crystal  space group  system  functional  remark  result
YAgS2  P3m1  -  PET-OMAD-S (machine-learned potential)  -  elastic constant C44 13.41 GPa; Poisson's ratio (Hill average) 0.360; longitudinal speed of sound in a polycrystal 4.487 km/s; transverse speed of sound in a polycrystal 2.096 km/s; elastic Debye temperature 249.7 K
BeZnI₂Br₂  C2  -  HSE06+D3  -  mean distance from I to its 2 nearest neighbours 2.517 Å; mean distance from Br to its 2 nearest neighbours 2.320 Å
TaAl  P4/nmm  -  DFT-PBEsol  -  density of states within about 0.2 eV of the Fermi level 0.645 states/eV per atom; mean Fermi velocity 4.685 10⁵ m/s; Drude plasma energy (mean over directions) 5.040 eV; Drude plasma energy (in the basal plane) 5.226 eV; Drude plasma energy (along c) 4.646 eV; resistivity times mean free path, ρλ (mean over directions) 10.20 10⁻¹⁶ Ω m²
BaCaAg₂Sn₂  Imm2  -2.25% biaxial strain in the (100) plane, other dimensions held  DFT-r2SCAN  without LO-TO splitting  top optical phonon 165 cm-1